Calculated properties

We ran r2SCAN with HSE06 band edges on Va_{O} in neodymium(III) iodate (Nd(IO3)3) (P2_1/c) (Wyckoff position 4e at (0.33, 0.59, 0.88), chemical potentials fixed by the host's decomposition products) (remark: further charges may be stable) and found that its formation energy with Fermi level at valence band top (charge +2) is -2.00 eV, its formation energy with Fermi level at valence band top (charge +1) is -0.23 eV and its formation energy with Fermi level at valence band top (charge 0) is 1.57 eV.